Simulation summary

compound & space group & case & functional & remark & result \\
\hline
NiAl & No. 221 & randomly distributed H interstitials, N$_{defects}$/N$_{sites}$ = 6.1/100 & GGA-PBEsol & - & rms displacement u$_{rms}$ of atoms from their lattice sites 0.06 Å; largest principal strain against the perfect crystal at equal volume (in any cell, uncertain by up to 2 points) 0.3 %; mean number of nickel neighbours around an interstitial 2; mean number of aluminum neighbours around an interstitial 0.1 \\
Al$_{3}$Zr & No. 221 & random vacancies on the Al sublattice, 5.8 defects per 100 lattice sites, i.e. 8% of the Al sublattice & GGA-PBEsol & - & rms displacement u$_{rms}$ of atoms from their lattice sites 0.05 Å; largest principal strain against the perfect crystal at equal volume (in any cell, uncertain by up to 2 points) 0.2 % \\
Al$_{5}$W & No. 182 & atomic site-swapping disorder, chemical long-range order 0.74 on a scale from 0 for random to 1 for ordered & GGA-PBEsol & - & rms displacement u$_{rms}$ of atoms from their lattice sites 0.09 Å; largest principal strain against the perfect crystal at equal volume (in any cell, uncertain by up to 2 points) 1.9 % \\
WSi2 & I4/mmm & randomly placed W atoms on Si sites, 12.2 per 100 lattice sites, or 18% of the Si sites & GGA-PBEsol & a cell changed shape, which a film might not allow & rms displacement u$_{rms}$ of atoms from their lattice sites 0.20 Å; largest principal strain against the perfect crystal at equal volume (in any cell, uncertain by up to 2 points) 3.1 % \\
Rh & No. 225 & Si randomly substituted for Rh, N$_{defects}$/N$_{sites}$ = 2.9/100 & GGA-PBEsol & - & rms displacement u$_{rms}$ of atoms from their lattice sites 0.03 Å; largest principal strain against the perfect crystal at equal volume (in any cell, uncertain by up to 2 points) 0.2 % \\
HfN & No. 225 & C randomly substituted for N, 12.0 defects per 100 lattice sites, i.e. 24% of the N sublattice & GGA-PBEsol & - & rms displacement u$_{rms}$ of atoms from their lattice sites 0.02 Å; largest principal strain against the perfect crystal at equal volume (in any cell, uncertain by up to 2 points) 0.2 % \\
Ta & No. 229 & randomly distributed C interstitials, N$_{defects}$/N$_{sites}$ = 12.0/100 & GGA-PBEsol & - & rms displacement u$_{rms}$ of atoms from their lattice sites 0.24 Å; largest principal strain against the perfect crystal at equal volume (in any cell, uncertain by up to 2 points) 2.5 %; mean number of tantalum neighbours around an interstitial 6 \\
IrAl & No. 221 & randomly distributed N interstitials, c = 6.1/100 per lattice site, initialized at the position found in a DFT site search & GGA-PBEsol & the interstitials may not be on their most stable site; many interstitials left their starting site; a cell changed shape, which a film might not allow; not fully relaxed & rms displacement u$_{rms}$ of atoms from their lattice sites 0.19 Å; largest principal strain against the perfect crystal at equal volume (in any cell, uncertain by up to 2 points) 3.7 %; mean number of aluminum neighbours around an interstitial 2.8; mean number of iridium neighbours around an interstitial 2.2 \\
Al$_{3}$Ni & No. 62 & atomic site-swapping disorder, chemical long-range order 0.00 on a scale from 0 for random to 1 for ordered & GGA-PBEsol & the lattice partly rebuilt itself on relaxing; a cell changed shape, which a film might not allow & rms displacement u$_{rms}$ of atoms from their lattice sites 1.2 Å; largest principal strain against the perfect crystal at equal volume (in any cell, uncertain by up to 2 points) 8.8 % \\
Al3Nb & I4/mmm & randomly placed Al atoms on Nb sites, D022 structure, 12.0 per 100 lattice sites, or 48% of the Nb sites & GGA-PBEsol & a cell changed shape, which a film might not allow & rms displacement u$_{rms}$ of atoms from their lattice sites 0.08 Å; largest principal strain against the perfect crystal at equal volume (in any cell, uncertain by up to 2 points) 4.5 % \\
Ti & No. 194 & Al randomly substituted for Ti, N$_{defects}$/N$_{sites}$ = 12.0/100 & GGA-PBEsol & - & rms displacement u$_{rms}$ of atoms from their lattice sites 0.07 Å; largest principal strain against the perfect crystal at equal volume (in any cell, uncertain by up to 2 points) 0.4 % \\
NiSi & No. 62 & randomly distributed H interstitials, N$_{defects}$/N$_{sites}$ = 3.1/100 & GGA-PBEsol & - & rms displacement u$_{rms}$ of atoms from their lattice sites 0.04 Å; largest principal strain against the perfect crystal at equal volume (in any cell, uncertain by up to 2 points) 1.8 %; mean number of silicon neighbours around an interstitial 2; mean number of nickel neighbours around an interstitial 3 \\
Ta$_{2}$N & No. 164 & random vacancies on the N sublattice, 12.1 defects per 100 lattice sites, i.e. 36% of the N sublattice & GGA-PBEsol & a cell changed shape, which a film might not allow & rms displacement u$_{rms}$ of atoms from their lattice sites 0.22 Å; largest principal strain against the perfect crystal at equal volume (in any cell, uncertain by up to 2 points) 7.7 % \\
PdAl & No. 198 & Pd randomly substituted for Al, 6.2 defects per 100 lattice sites, i.e. 12% of the Al sublattice & GGA-PBEsol & - & rms displacement u$_{rms}$ of atoms from their lattice sites 0.12 Å; largest principal strain against the perfect crystal at equal volume (in any cell, uncertain by up to 2 points) 0.7 % \\
NiSi$_{2}$ & No. 225 & randomly distributed C interstitials, N$_{defects}$/N$_{sites}$ = 2.9/100 & GGA-PBEsol & many defects may have changed form on relaxing & rms displacement u$_{rms}$ of atoms from their lattice sites 0.20 Å; largest principal strain against the perfect crystal at equal volume (in any cell, uncertain by up to 2 points) 0.8 %; mean number of silicon neighbours around an interstitial 3.1; mean number of nickel neighbours around an interstitial 1.1 \\
Ti$_{5}$Si$_{3}$ & No. 193 & Si randomly substituted for Ti, 6.2 defects per 100 lattice sites, i.e. 10% of the Ti sublattice & GGA-PBEsol & - & rms displacement u$_{rms}$ of atoms from their lattice sites 0.13 Å; largest principal strain against the perfect crystal at equal volume (in any cell, uncertain by up to 2 points) 0.9 % \\